Simulation summary

Calculations on iodine trapped by the nitrogen vacancy in Ti2N (P4_2/mnm) (I surrounded by 8 Ti and 3 N, with matrix Ti pushed off the lattice sites) with r2SCAN yield a smallest ħω of the three localized I modes in a rigid host lattice of 19 meV, an I LVM energy (middle of 3 modes, fixed host) of 25 meV and a highest vibrational mode energy ħω of I (host atoms fixed) of 31 meV.